Computed values

compound	case	theory	remark	result
orthorhombic Si2N2O(110) contacted by D8m W5Si3(101)	-	r2SCAN+rVV10 with HSE06 band edges	this method failed a lab check: a barrier's change between two metals on one substrate	barrier height ΦBn 3.91 eV; barrier height ΦBp 2.74 eV
LaSe on SiGe(001)	-	r2SCAN with HSE06 band edges	this method failed its lab check	barrier height ΦBn 1.00 eV; barrier height ΦBp 0.03 eV
tetragonal Mo3B2(100)/hexagonal BN(0001) stack	-	r2SCAN+rVV10	-	minimum interfacial distance 2.57 angstrom; interface dipole barrier 1.35 eV
AlxGa1−xSb (x = 0.6875)/InxAl1−xSb (x = 0.0625) heterostructure (substrate: InAs(001))	-	HSE06+SOC	-	conduction band lineup (second layer measured from the first layer) -0.025 eV; valence band lineup (first layer measured from the second layer) 0.093 eV; calculated band gap of the first layer 1.298 eV; calculated band gap of the second layer 1.366 eV
Al segregated on the Si site at the C49-TiSi2(010)/Si(001) contact interface	1.69×10¹⁴ per cm²	DFT-HSE06	a nearly equal site gives another shift; an idealized interface; the same calculation in r2SCAN failed its lab check	n-type Schottky barrier ΦBn 0.79 eV; p-type Schottky barrier height 0.36 eV
H interstitial at the interface between Ge and the Si(001) substrate	1.69×10¹⁴ per cm²	DFT-r2SCAN	-	interfacial segregation energy (Si bulk reference) -0.02 eV; interfacial segregation energy (Ge bulk reference) -0.25 eV; solute energy difference (germanium interior minus silicon interior) 0.23 eV
Nb3Ge/Ge(111) interface	-	DFT-r2SCAN	-	interface energy per unit area 0.64 J/m^2
Nb0.9Hf0.1O2.45/Ge gate stack	-	dielectric-dependent PBE0	a learned potential made the glass; this method failed its lab check	calculated insulator band gap 5.354 eV
Ir(111) on a Ta3N5(110) (pseudobrookite type) substrate	-	r2SCAN+rVV10	this method failed its lab check	interfacial work of separation 2.04 J/m^2; adhesion energy Wad (capped at twice the metal's surface energy) 2.04 J/m^2; contact angle 107 deg
YH2/diamond(100) interface	-	r2SCAN with HSE06 band edges	this method failed its lab check	barrier height ΦBn 4.33 eV; barrier height ΦBp 0.96 eV
Co/α-Ga2O3(0001) interface	-	r2SCAN with HSE06 band edges	this method failed its lab check	barrier height ΦBn 1.50 eV; barrier height ΦBp 3.12 eV
Ta(110) on a HfO2(110) (polar orthorhombic hafnia structure) substrate	-	r2SCAN+rVV10 with HSE06 band edges	-	barrier height ΦBn 2.08 eV
amorphous P0.8Hf0.2O1.75N0.44 on 3C-SiC	-	dielectric-dependent PBE0	a learned potential made the glass; this method failed its lab check	calculated insulator band gap 7.768 eV
interstitial Cu at the Al0.25Ga0.75N/GaN(0001) interface	2.85×10¹⁴ per cm²	DFT-HSE06	-	energy change on moving from the main interface site to an interstitial site in the interior of GaN 0.06 eV; energy of an interstitial at the interface relative to the main interface site 0.00 eV; energy change on moving from the main interface site to an interstitial site in the interior of Al0.25Ga0.75N 0.05 eV
B1 MgO(100)/cubic TaN(100) stack, which rearranged	-	r2SCAN+rVV10	this method missed its lab check	bulk static dielectric constant of the film material along the film normal 9.38; clamped-ion bulk permittivity of the film material in the film thickness direction 3.01
Sb(0001) on a Ca-terminated CaTiO3(010) (orthorhombic perovskite type) substrate	-	r2SCAN+rVV10 with HSE06 band edges	-	barrier height ΦBn 2.37 eV
VNi2 on ZnO(0001)	-	r2SCAN with HSE06 band edges	this method failed its lab check	barrier height ΦBn -0.37 eV; barrier height ΦBp 2.87 eV
crystalline TaYN2/ZrO2, with 2 O/nm² at the interface	-	DFT-r2SCAN	a learned potential made the glass; this method failed its lab check	effective metal work function 3.433 eV
orthorhombic ScAlO3(001)/cubic CuI(110) heterojunction	-	r2SCAN+rVV10 with HSE06 band edges	-	valence band lineup (film measured from the substrate) -2.37 eV; conduction band lineup (film measured from the substrate) 1.61 eV
Pd5B2/3C-SiC(100) interface	-	r2SCAN with HSE06 band edges	this method failed its lab check	barrier height ΦBn 0.84 eV; barrier height ΦBp 1.38 eV
TiN(001) on a LiNbO3(11−20) (lithium niobate type) substrate	-	r2SCAN+rVV10 with HSE06 band edges	-	barrier height ΦBn 0.86 eV
In(101) on ZrO2(210) (polar orthorhombic hafnia structure)	-	r2SCAN+rVV10	this method failed a lab check: a work of adhesion's change between two substrates	interfacial work of separation 0.71 J/m^2; adhesion energy Wad (capped at twice the metal's surface energy) 0.71 J/m^2; contact angle 68 deg
aluminum replacing silicon at the interface between Y3Si5(0001) and Si(111)	1.3×10¹⁴ per cm²	DFT-HSE06	an idealized interface; the same calculation in r2SCAN failed its lab check	n-type Schottky barrier ΦBn 0.49 eV; p-type Schottky barrier height 0.66 eV
YxBi1−xInO3 (x = 0.5)/CaxPb1−xZrO3 (x = 0.5) heterostructure (substrate: Ca0.5Pb0.5ZrO3(001))	-	a dielectric-dependent hybrid+SOC	-	valence band lineup (first layer measured from the second layer) -0.219 eV; calculated band gap of the first layer 4.181 eV; calculated band gap of the second layer 4.344 eV
orthorhombic LaRh(010)/tetragonal Ni3P(110) stack	-	r2SCAN+rVV10	-	interfacial work of separation 2.40 J/m^2; minimum interfacial distance 2.39 angstrom; interfacial contact potential -2.05 eV
monolayer PtS2 on W(111)	-	r2SCAN+rVV10	the sheet didn't stay whole	unrelaxed W_sep 4.781 J/m^2; equilibrium interlayer distance deq 1.509 angstrom; work function Φ of the contact 4.227 eV; sheet-induced vacuum level shift 1.343 eV
AgMg(110) on Al-ended LiAlO2(101) (γ-LiAlO2 structure)	-	r2SCAN+rVV10 with HSE06 band edges	-	barrier height ΦBn 2.49 eV
In0.4375Al0.5625As/GaAs0.3125Sb0.6875 on InP(110)	-	HSE06+SOC	-	conduction band lineup (second layer measured from the first layer) 0.082 eV; valence band lineup (first layer measured from the second layer) -0.886 eV; calculated band gap of the first layer 1.497 eV; calculated band gap of the second layer 0.693 eV
tetragonal CuGaSe2(110)/tetragonal Si3Ge(112) [diamond structure (110)] heterojunction	-	r2SCAN+rVV10	not checked against measurements	valence band lineup (film measured from the substrate) -0.21 eV; conduction band lineup (film measured from the substrate) -0.09 eV
Ca0.7Hf0.3O1.3/GaN gate stack	-	dielectric-dependent PBE0	a learned potential made the glass	calculated insulator band gap 5.542 eV
chalcopyrite CuInTe2(001) contacted by tetragonal TaMoN(001)	-	r2SCAN+rVV10 with HSE06 band edges	this method failed a lab check: a barrier's change between two metals on one substrate	barrier height ΦBn 0.80 eV; barrier height ΦBp 0.03 eV
Ir2Si/diamond(100) interface	-	r2SCAN with HSE06 band edges	this method failed its lab check	barrier height ΦBn 4.44 eV; barrier height ΦBp 0.86 eV